FeSi-type OsSi by PET-MAD-S 1.6 (machine-learned potential) → formation enthalpy -0.36 eV per atom [experiment: formation enthalpy -65.2 kJ/mol (298 K)]
In3Al5N8 (P3m1) by DFT-LDA (remark: doubtful: it includes the strain energy of another functional's geometry) → formation enthalpy -1.23 eV per atom
V3Pt (Pm-3n) by PET-MAD-S 1.6 (machine-learned potential) → formation enthalpy -0.48 eV per atom
CaPbAl4Se8 (P422) by revPBE (remark: doubtful: it includes the strain energy of another functional's geometry) → formation enthalpy -1.05 eV per atom
Al2Si2O7 (C2/c) by DFT (PBEsol) → formation enthalpy -2.99 eV per atom [experiment: Al2Si2O7 (metakaolinite): formation enthalpy -792.7 kcal/mol, or -3.125 eV/atom (298 K)]
TiPtS4 (P2/m) by PBE+D3(BJ) → formation enthalpy -0.85 eV per atom
W3MoSe8 (Pm) by PBE+D3(BJ) → formation enthalpy -0.48 eV per atom
Ag2GaBSi2 (P-6m2) by PET-OMAD-S (machine-learned potential) → formation enthalpy 0.58 eV per atom
Sn6C5Ge (P3m1) by AM05 (remark: doubtful: it includes the strain energy of another functional's geometry) → formation enthalpy 0.84 eV per atom
SnCdSe2 (P4/mmm) by MACE-MPA-0 (machine-learned potential) → formation enthalpy -0.46 eV per atom
D023 TiAl3 (I4/mmm) by MACE-MPA-0 (machine-learned potential) → formation enthalpy -0.39 eV per atom [experiment: TiAl3 (DO22, I4/mmm): formation enthalpy -146.4 kJ/mol (298 K)]
SrSn3O4, free-standing 2D crystal by SevenNet-0 (machine-learned potential) → formation enthalpy -1.62 eV per atom